First-principles data

r2SCAN + Landauer transport predicts that Ta-for-Cu substitution at the (211) twin boundary in θ-CuAl2 (2.71 solute atoms per nm²) (remark: this method missed its lab check on pure metals' clean boundaries; may include another fault beside the boundary; a lower, rearranged form isn't counted; the solute changed the boundary's structure; may not be converged) has an increase in resistance-area product over the clean boundary of 0.269 fΩ m², an area-specific resistance of 1.18 fΩ m², a ⟨R⟩, average electron reflection probability of 53.0 % and a conductance per area from the Landauer formula of 0.4478 ×10¹⁵ S/m².
r2SCAN + Landauer transport gives Sc at the Σ13 (431)[-111] symmetric tilt grain boundary in bcc Mo (substituting for Mo, 0.99 solute atoms per nm²) (remark: this method missed its lab check on pure metals' clean boundaries; may not be converged) an increase in resistance-area product over the clean boundary of 0.021 fΩ m², an area-specific resistance of 0.831 fΩ m², a ⟨R⟩, average electron reflection probability of 49.6 % and a conductance per area from the Landauer formula of 0.5971 ×10¹⁵ S/m².
LAK + Landauer transport gives Sn at the (11-23)[1-100] symmetric tilt boundary in hexagonal close-packed Ru (substituting for Ru, 3.63 solute atoms per nm²) (remark: the same calculation in r2SCAN missed its lab check on pure metals' clean boundaries; may not be converged) an increase in resistance-area product over the clean boundary of 0.053 fΩ m², an area-specific resistance of 0.709 fΩ m², a ⟨R⟩, average electron reflection probability of 55.3 % and a conductance per area from the Landauer formula of 0.7801 ×10¹⁵ S/m².
LDA + Landauer transport predicts that Mn on the Ni site at the (111) twin boundary in MnP-type NiSi (0.88 solute atoms per nm²) (remark: the same calculation in r2SCAN missed its lab check on pure metals' clean boundaries; what a magnetic solute adds depends strongly on the functional; may not be converged) has an increase in resistance-area product over the clean boundary of 0.11 fΩ m², an area-specific resistance of 1.55 fΩ m², a ⟨R⟩, average electron reflection probability of 49.2 % and a conductance per area from the Landauer formula of 0.3169 ×10¹⁵ S/m².